With HSE12s, we obtain for InAlGa2P3As (space group Pm) a calculated direct band gap of 1.983 eV.